1. lead bromoiodide (Pnma, No. 62): r2SCAN+rVV10 volume 32.7 Å3/atom